Calculated properties

PBE0@PBE gives InGaO3 [Cm] (+1% uniaxial strain along [001]) a calculated minimum direct energy gap of 3.571 eV. When unstrained InGaO3 (β-Ga2O3 type, C2/m) is measured, the band gap is 3.3 eV (approximate). DFT-r2SCAN predicts that LaLuY2O6 [Pm] (-3% uniaxial strain along [010], other dimensions held) has a strain energy of 10.76 meV/atom and an applied uniaxial stress (σ > 0 for tension) of -7.832 GPa. SevenNet-0 (machine-learned potential) predicts that Zr5C2N3 [C2/m] (+1.5% uniaxial strain along [100]) has a strain energy of 2.732 meV/atom and an applied uniaxial stress (σ > 0 for tension) of 4.572 GPa. DFT (LDA) gives PbSi3O8 [C2] (remark: doubtful: it includes the strain energy of another functional's geometry) a ΔEf of -2.4 eV per atom.